Calculations on Te substituting for S (site 2 of 3) in Ga6Al2Se5S3 [P3m1] (1 in 9) with DFT (LDA) (remark: doubtful: it includes the strain energy of another functional's geometry) yield an energy of substitution of 0.82 eV. Calculations on Te substituting for S in HgZnC4N4S4 [P1] (1 in 8) with DFT-PBEsol (remark: doubtful: it relaxed to a cell whose proportions differ from the given one's by over 8%) yield an energy of substitution of 0.75 eV. With DFT-HSE06, we obtain for a substitutional Si impurity at the Ge site (SiGe) (4-fold site) in LaLiGe₂ [Pnma] (substituted fraction x = 1/16) an energy of substitution of 0.22 eV. With DFT-PBEsol, we obtain for a substitutional Ni impurity at the Cr site (NiCr) in CrNb₂TaN₂ [P4/nmm] (substituted fraction x = 1/8) an energy of substitution of 0.94 eV. With DFT-HSE06, we obtain for a substitutional Ti impurity at the Nb site (TiNb) in NbGe₂ [P6₄22] (substituted fraction x = 1/9) an energy of substitution of -0.19 eV. Calculations on F substituting for O (site 2 of 3) in Sr3Cu2O5 [Immm] (1 in 25) with DFT-HSE06 (remark: doubtful: it includes the strain energy of another functional's geometry) yield an energy of substitution of -2.17 eV. With DFT-HSE06, we obtain for a substitutional Sc impurity at the Ca site (ScCa) in scheelite WCaO₄ (substituted fraction x = 1/8) (remark: doubtful: it includes the strain energy of another functional's geometry) an energy of substitution of 1.30 eV. With DFT-PBEsol, we obtain for a substitutional S impurity at the Te site (STe) (next to 4 Ag and 2 Bi) in BiAg₃Te₄ [C2/m] (substituted fraction x = 1/12) an energy of substitution of -0.01 eV. With PET-MAD-S 1.6 (machine-learned potential), we obtain for a substitutional Mg impurity at the In site (MgIn) in InPd₃ [Pmmn] (substituted fraction x = 1/8) an energy of substitution of 0.15 eV. With r2SCAN+D3(BJ)-ATM, we obtain for a substitutional O impurity at the F site (OF) (next to 1 Al) in AlMgNa₂F₇ weberite (substituted fraction x = 1/28) (remark: doubtful: it includes the strain energy of another functional's geometry) an energy of substitution of 4.04 eV. With DFT-HSE06, we obtain for Cl substituting for O (next to 2 Ir) in Y2Ir2O7 [Fd-3m] (1 in 28) (remark: doubtful: it includes the strain energy of another functional's geometry) an energy of substitution of 2.03 eV. With optB88-vdW, we obtain for a substitutional Sn impurity at the Zr site (SnZr) (site 1 of 4) in TiZr₄HfN₆ [P3m1] (substituted fraction x = 1/16) (remark: doubtful: it includes the strain energy of another functional's geometry) an energy of substitution of 7.27 eV.